Simulation summary

compound & symmetry & theory & remark & result \\
\hline
CaHCl(001)/Cu$_{2}$ZnGeSe$_{4}$(001) interface & - & r²SCAN+rVV10 & - & work of separation 0.418 J/m²; shortest distance across 2.66 Å; interface dipole -0.175 eV \\
hexagonal CdS(11$\bar{2}$0)/Na$_{3}$OCl(100) interface & - & r²SCAN+rVV10 & - & work of separation 0.798 J/m²; shortest distance across 2.19 Å; interface dipole 1.67 eV \\
1L MoSi$_{2}$N$_{4}$/Mo(110) & - & r²SCAN+rVV10 with HSE06 band edges & this method failed a lab check: a barrier's change between two contacts, against spectra & electron barrier -0.0181 eV; hole barrier 2.40 eV \\
Ti$_{2}$O(10$\bar{1}$0)/BP(110) interface & - & r²SCAN+rVV10 & - & shortest distance across 2.12 Å; interface dipole -1.38 eV \\
amorphous SiO$_{2}$/HfO$_{2}$ with a mixed-oxide dipole layer (75% Te, 25% Ti) & - & r2SCAN meta-GGA & a learned potential made the glass & threshold shift -0.784 V; added thickness 3.37 Å; energy per cation from its crystalline oxide -0.174 eV \\
AlSb$_{0.3125}$As$_{0.6875}$/AlSb$_{0.75}$As$_{0.25}$, (001) orientation, at the in-plane lattice constant of InP & - & HSE06 + SOC & - & electron barrier from the first layer into the second 0.107 eV; hole barrier from the first layer into the second -0.368 eV; computed first layer's gap 1.52 eV; computed second layer's gap 1.26 eV \\
Ca$_{3}$SnO(110)/Te$_{3}$SeO$_{8}$(001) interface & - & r²SCAN+rVV10 & - & work of separation 1.30 J/m²; shortest distance across 2.33 Å; interface dipole -1.25 eV \\
β-In$_{0.5}$Al$_{1.5}$O$_{3}$/β-In$_{0.5}$Al$_{0.5}$GaO$_{3}$, ($\bar{2}$01) orientation, at the in-plane lattice constant of β-Al$_{0.75}$In$_{0.25}$GaO$_{3}$ & - & a dielectric-dependent hybrid + SOC & this method failed a lab check: barrier for holes & hole barrier from the first layer into the second -0.452 eV \\
bilayer with WTeS on top of HfSSe & - & r²SCAN+rVV10 with HSE06 band edges & this method failed a lab check: barrier for holes & hole barrier from the lower sheet into the upper -0.161 eV \\
hexagonal V$_{2}$GaC & P6$_{3}$/mmc, #194 & r2SCAN meta-GGA & - & volume 11.8 Å³ per atom \\
Re(0001)/tetragonal HfO$_{2}$(101) & - & r²SCAN+rVV10 with HSE06 band edges & this method failed a lab check: a barrier's change between two metals on one substrate & electron barrier 2.31 eV; hole barrier 3.99 eV \\
V(110)/Sr$_{4}$P$_{2}$O(001) interface, lattice match 2 & - & r²SCAN+rVV10 & - & shortest distance across 2.60 Å; interface dipole 3.21 eV \\
LaSc$_{0.5}$Ga$_{0.5}$O$_{3}$/Bi$_{0.5}$Y$_{0.5}$LuO$_{3}$, (001) orientation, at the in-plane lattice constant of BaTiO$_{3}$ & - & a dielectric-dependent hybrid + SOC & - & hole barrier from the first layer into the second -1.07 eV; computed first layer's gap 6.51 eV; computed second layer's gap 4.01 eV \\
AlSb/Hg$_{0.0625}$Zn$_{0.8125}$Mg$_{0.125}$Te, (110) orientation, at the in-plane lattice constant of AlSb & - & HSE06 + SOC & - & hole barrier from the first layer into the second 0.469 eV; computed first layer's gap 1.54 eV; computed second layer's gap 1.82 eV \\
cubic ZnS(110)/PbS(110) interface & - & r²SCAN+rVV10 & - & work of separation 0.393 J/m²; shortest distance across 2.35 Å; interface dipole 1.10 eV \\
Pnma GeS(001) on Pca21 HfO2(110), fit 2 & - & r²SCAN+rVV10 with HSE06 band edges & - & valence offset (film less substrate) 2.88 eV; conduction offset (film less substrate) -1.48 eV \\
BaZnOS(001)/CaMg$_{2}$As$_{2}$(0001) junction & - & r²SCAN+rVV10 with HSE06 band edges & - & valence offset (film less substrate) -0.343 eV; conduction offset (film less substrate) 1.19 eV \\
bilayer with PtSTe on top of SnSe$_{2}$ & - & r²SCAN+rVV10 with HSE06 band edges & unreliable, as it has next to no gap; this method failed a lab check: barrier for holes & hole barrier from the lower sheet into the upper -1.26 eV \\
F-43m ZnS(110) on I-42d CuGaS2(110) & - & r²SCAN+rVV10 & - & work of separation 1.34 J/m²; shortest distance across 2.27 Å; interface dipole -0.183 eV \\
BiInO$_{3}$(110)/orthorhombic CsPbBr$_{3}$(010) junction & - & r²SCAN+rVV10 with HSE06 band edges & - & valence offset (film less substrate) -2.48 eV; conduction offset (film less substrate) -0.312 eV \\
hexagonal SrMgAg$_{2}$ & P6$_{3}$/mmc, #194 & r2SCAN meta-GGA & - & bulk modulus 35 GPa \\
CaI2 on SbI3 & - & r²SCAN+rVV10 with HSE06 band edges & - & electron barrier from the lower sheet into the upper 1.60 eV \\
AgInSe$_{2}$(110)/Ca$_{2}$SiO$_{4}$(100) junction & - & r²SCAN+rVV10 with HSE06 band edges & - & valence offset (film less substrate) 2.49 eV; conduction offset (film less substrate) -2.56 eV \\
R-3c LaCuO3(01-12) on Ibam Na3AgO2(001) & - & r²SCAN+rVV10 with HSE06 band edges & this method failed a lab check: a barrier's change between two metals on one substrate & electron barrier 1.64 eV; hole barrier 0.655 eV \\
CuAu$_{3}$(110)/LaTaO$_{4}$(100) & - & r²SCAN+rVV10 with HSE06 band edges & this method failed a lab check: a barrier's change between two metals on one substrate & electron barrier 1.34 eV; hole barrier 3.66 eV \\
R-3 ZnPdF6(0001) on R-3c Al2O3(0001), fit 2 & - & r²SCAN+rVV10 & - & work of separation 1.97 J/m²; shortest distance across 1.92 Å; interface dipole 1.82 eV \\
tetragonal MoO$_{2}$(001)/rhombohedral InSe(0001) interface & - & r²SCAN+rVV10 & this method failed a lab check: work of separation & work of separation 0.688 J/m² \\
Ge$_{2}$ON$_{2}$(100)/CuGaS$_{2}$(101) junction & - & r²SCAN+rVV10 with HSE06 band edges & - & valence offset (film less substrate) -2.37 eV; conduction offset (film less substrate) -0.0915 eV \\
GaAs/In$_{0.0625}$Al$_{0.1875}$Ga$_{0.75}$As, (001) orientation, at the in-plane lattice constant of GaAs & - & HSE06 + SOC & - & electron barrier from the first layer into the second 0.0745 eV; hole barrier from the first layer into the second 0.0771 eV; computed first layer's gap 1.30 eV; computed second layer's gap 1.46 eV \\
a-Y$_{2}$Zn$_{2}$O$_{5}$ on 4H-SiC & - & dielectric-dependent PBE0 & a learned potential made the glass & computed insulator gap 4.54 eV \\
BaSrTi$_{2}$O$_{6}$(110) [perovskite (100)]/Cu$_{3}$VSe$_{4}$(100) junction & - & r²SCAN+rVV10 with HSE06 band edges & - & valence offset (film less substrate) -0.464 eV; conduction offset (film less substrate) 1.14 eV \\
ZrPtGe(001)/SnSe$_{2}$(0001) & - & r²SCAN+rVV10 with HSE06 band edges & this method failed a lab check: a barrier's change between two metals on one substrate & electron barrier 0.230 eV; hole barrier 1.04 eV \\